YSc₅WO₁₂ (P1) by GGA-PBEsol -> lowest Γ-point phonon frequency excluding acoustic modes (imaginary reported as negative) 123.1 cm-1, mean electronic dielectric constant ε_∞ 5.158, direction-averaged n(0) 2.271